Mo1 Nb2 W1(110) surface in F-43m, no. 216, 6.8 Å film / PBEsol / surface formation energy 2.98 J/m²
Bi3InSe6 in Cm, Ti substituting for Bi (site 2 of 3), 1 in 9 / rVV10 / substitution energy E_sub -1.21 eV
α-PbO2 in Pbcn, S substituting for O, 1 in 16 / optPBE-vdW (remark: doubtful: it includes the strain energy of another functional's geometry) / substitution energy E_sub 2.28 eV
Nb2WMoSe8 in P1, neutral Se vacancy (site 7 of 8), 24-atom cell / r2SCAN+rVV10 / mean radial displacement of the defect's first coordination shell (positive outward) -0.110 angstrom / largest displacement of a host atom 0.135 angstrom